NbO8Ti2W [#8], neutral W on the Ti site (site 1 of 2), 36-atom supercell
functional: PBEsol
density of states within about 0.4 eV of the Fermi level: 0.271 states/eV per atom

H2MgNi [#123], neutral Mg vacancy, (001) biaxial strain ε = +1% (indexed on the ordered crystal's axes), 32 atoms per cell
functional: PBEsol
density of states within about 0.4 eV of the Fermi level: 0.178 states/eV per atom

rock-salt InN [#225], neutral In vacancy, 32-atom supercell
functional: revPBE
remark: doubtful
density of states within about 0.4 eV of the Fermi level: 0.377 states/eV per atom

B2Fe2MnNi [#42], Cu-on-Mn substitution, 1 in every 6 substituted
functional: optB88-vdW
density of states within about 0.4 eV of the Fermi level: 0.745 states/eV per atom
spin polarisation near the Fermi level: 1.91 %
net spin moment of the cell: 30.11 μB
largest spin moment on one atom: 2.084 μB

CGeSi2 [#156], As-on-C substitution (site 1 of 2), 1 in every 8 substituted
functional: GFN1-xTB (tight binding)
density of states within about 0.4 eV of the Fermi level: 0.111 states/eV per atom

BrCu2Se [#160], Cl-on-Br substitution, with 14.3% chlorine
functional: PBEsol
density of states within about 0.4 eV of the Fermi level: 0.513 states/eV per atom

Ge3V [#223], neutral H interstitial, 32-atom supercell
functional: PBEsol
density of states within about 0.4 eV of the Fermi level: 0.650 states/eV per atom
spin polarisation near the Fermi level: -19.43 %
net spin moment of the cell: 11.1 μB

AgMg2Zn [#225], neutral Mg on the Zn site, 32-atom supercell
functional: PBE+D3(BJ)
density of states within about 0.4 eV of the Fermi level: 0.282 states/eV per atom

S2Se2TaW [#187], As-on-S substitution, with 25% arsenic
functional: LDA
density of states within about 0.4 eV of the Fermi level: 0.460 states/eV per atom

GeSc2Se2Te2 [R3m], Cl substituting for Se (3-fold site), 1 in 8
functional: LDA
density of states within about 0.4 eV of the Fermi level: 0.305 states/eV per atom

B6Ta2V [#166]
functional: PBE
density of states within about 0.4 eV of the Fermi level: 0.405 states/eV per atom

Co3Ni2Si10 [C2/m], Al substituting for Si (next to 2 Co and 2 Ni), 10% Al
functional: LDA
density of states within about 0.4 eV of the Fermi level: 0.294 states/eV per atom

MgAg2 [Cmcm], neutral Ag vacancy, 36-atom cell
functional: LDA
density of states within about 0.4 eV of the Fermi level: 0.322 states/eV per atom

ordered GaAs0.5Sb0.5 [#156], neutral Ga self-interstitial, 36-atom supercell
functional: r2SCAN
density of states within about 0.4 eV of the Fermi level: 0.180 states/eV per atom

rock-salt NiO
functional: r2SCAN+rVV10
remark: not the ground state
density of states within about 0.4 eV of the Fermi level: 0.036 states/eV per atom

InBi [P4/nmm], Sn substituting for Bi, 25% Sn
functional: r2SCAN+D3(BJ)
remark: doubtful: it relaxed to a cell whose proportions differ from the given one's by over 8%
density of states within about 0.4 eV of the Fermi level: 0.456 states/eV per atom